nickel at the Σ5 (001) twist grain boundary in face-centered cubic rhodium (Γ = 1/0.72 atoms/nm²) was studied in RPBE (remark: the same calculation in r2SCAN missed its lab check), where its segregation energy from a substitutional site in bulk Rh (negative if bound) (most stable site) equals -0.15 eV.
Within r²SCAN ΔSCF on r²SCAN+rVV10 geometries, a C atom (bonded to 2 H, O and C; one of 4 alike) of intact adsorbed Si(OEt)4 on clean α-Al<sub>2</sub>O<sub>3</sub>(0001) surface (0.73 nm⁻² coverage) (remark: not checked against measurements) is found to have a core-level C 1s binding-energy shift (relative to C bonded to 2 H, O and C in gaseous Si(OEt)4) of 0.13 eV, an initial-state part of the C 1s shift (relative to C bonded to 2 H, O and C in gaseous Si(OEt)4) of 1.03 eV and a final-state (screening) part of the C 1s shift (relative to C bonded to 2 H, O and C in gaseous Si(OEt)4) of -0.90 eV.
Within LC-ωPBE-D3(BJ)/SMD//B3LYP-D4, the aqueous oxidation of the Si-Si bond of Si(OH)F2-SiH3 (a cluster model of silicon) by HO2⁻ (3 further explicit waters, etchant at 1 mol/L, multistep oxidation) (remark: this method missed its lab check) is found to have a Gibbs energy of the reactant complex relative to the separated reactants (25 °C) of -26.3 kJ/mol, a Gibbs energy of the first transition state relative to the separated reactants (Si-O forms and 2 H transfers, 25 °C) of 7.6 kJ/mol, a Gibbs energy of the intermediate relative to the separated reactants (adduct, 25 °C) of -32.4 kJ/mol, a Gibbs energy of the second transition state relative to the separated reactants (Si-O forms, Si-Si breaks, O-O breaks and H transfer, 25 °C) of 12.6 kJ/mol and a Gibbs energy of the product complex relative to the separated reactants (25 °C) of -576.9 kJ/mol.
Within RPBE-D3//r²SCAN+rVV10, AlMe3 adsorbed on bare anatase TiO2(001) (0.78 intact molecules per nm²) (remark: not checked against measurements; the real surface's reconstruction is left out; counts from the monomer, though the vapour can be largely dimers; at best metastable, as a reacted form is lower in r2SCAN+rVV10; a bond of the surface opens) is found to have an adsorption energy (negative if bound) of -2.13 eV.
Within r²SCAN+rVV10, a free-standing (110) film of 8 cation layers cut from cubic (Fm-3m) HfO2 (with 2 H2O taken up on each face per 36 Å² cell) (remark: this method missed its lab check; the film left that phase as it relaxed, and what it became depends on the search; rough, as the bare film leaves this phase) is found to have an energy change from the bare film (per H2O taken up, negative if favorable) of -2.143 eV.
Sb substituting for As in cubic BAs [F-43m, cubic] (charge-neutral) was studied in PBEsol (partly with r²SCAN force constants) + T-matrix (remark: not checked against measurements), where its resonant phonon-scattering frequency equals 3.8 THz.
the dissociation of gaseous BiI<sub>2</sub>⁺ into BiI and I⁺ was studied in ωB97M-V//ωB97X-D3(BJ) (remark: not checked against measurements), where its dissociation energy at 0 K equals 4.10 eV.
Within r²SCAN, a freestanding 1.13-nm-thick (110)-oriented thin film of tetragonal MoSi<sub>2</sub> [I4/mmm, tetragonal] (thickness: 5 atomic layers, adsorbate: F (ordered, top side only), coverage: 5.6 atoms/nm²) (remark: not checked against measurements) is found to have an adsorption energy per F atom (against ½ F2, negative if bound, without zero-point energy) of -3.75 eV.
Within LAK on r²SCAN geometries, an O vacancy (charge +1) in glassy InGaZnO<sub>4</sub> (remark: not checked against measurements; a learned potential made the glass; such forms are almost never the stable ones; most sites may ionize in a larger cell; some sites ionize in HSE06) is found to have a standard deviation of the whole ESR pattern from In, Ga and H hyperfine splittings (mean over 53 sites) of 182.8 mT, a standard deviation of the whole ESR pattern from In, Ga and H hyperfine splittings (lowest of 53 sites) of 6.2 mT, a standard deviation of the whole ESR pattern from In, Ga and H hyperfine splittings (highest of 53 sites) of 492.4 mT and a scatter (1σ) of the standard deviation of the whole ESR pattern from In, Ga and H hyperfine splittings (over 53 sites) of 142.0 mT.
Within HSE06 on r²SCAN geometries, an O atom (bonded to 2 In, 1 Ga and 1 Zn; 3.39 Å from the defect) at an O vacancy (charge 0; the missing O was bonded to 3 In; nearest metals In at 1.9 Å, In at 1.9 Å, In at 2.0 Å, Ga at 3.5 Å and In at 3.8 Å) in amorphous In-Ga-Zn oxide (In:Ga:Zn = 3:1:1) (remark: such values missed their lab check; a learned potential made the glass) is found to have a quadrupole coupling C_Q of ¹⁷O of 2.95 MHz.
Within r²SCAN on HSE06 geometries, a complex of the Al vacancy and H at an interstitial site in AlN (charge 0, spin 1, about Cs symmetry, nucleus: N with 3 Al at 1.83 to 1.84 Å, 3.35 Å from the atom with the most spin) is found to have a quadrupole coupling eQVzz/h of ¹⁴N of 1.79 MHz and a net spin on the atom (in its Voronoi cell) of 0.283 electrons.
hexagonal ScRu<sub>6</sub>P<sub>4</sub> [P-6m2, hexagonal] (at the r2SCAN equilibrium geometry) was studied in PBEsol + Boltzmann transport with a constant relaxation time (remark: the same calculation in r2SCAN missed its lab check on Hall coefficients for a constant mean free path; a component's sign depends on the scattering that is assumed; so anisotropic that a polycrystal's value can lie far from the mean), where its ordinary weak-field Hall coefficient at 295 K (negative if electron-like) (field along a) equals -0.757 ×10⁻¹⁰ m³/C, its ordinary weak-field Hall coefficient at 295 K (negative if electron-like) (field along c) equals 3.14 ×10⁻¹⁰ m³/C and its ordinary weak-field Hall coefficient at 295 K (negative if electron-like) (averaged over directions) equals 0.541 ×10⁻¹⁰ m³/C.